Computed values

Q: What does r2SCAN meta-GGA give for In2RhY6 (space group P-62m, #189)?
A: The ω_p is 2.56 eV, the RMS Fermi velocity is 2.87 ×10⁵ m/s, the resistivity–mean free path product (ρλ) is 25.5 ×10⁻¹⁶ Ω m², the minimum plasma energy ħω_p is 1.58 eV, the largest intraband plasma frequency is 3.83 eV and the electrical resistivity times electron mean free path (ρ·λ) for transport along the best axis is 13.1 ×10⁻¹⁶ Ω m².

Task: estimate the r2SCAN meta-GGA result for Fe5Ca2B4 (space group Fmmm, #69).
Answer: ω_p 1.86 eV, RMS Fermi velocity 1.98 ×10⁵ m/s, resistivity–mean free path product (ρλ) 31.7 ×10⁻¹⁶ Ω m², minimum plasma energy ħω_p 1.57 eV, largest intraband plasma frequency 2.00 eV and electrical resistivity times electron mean free path (ρ·λ) for transport along the best axis 27.2 ×10⁻¹⁶ Ω m²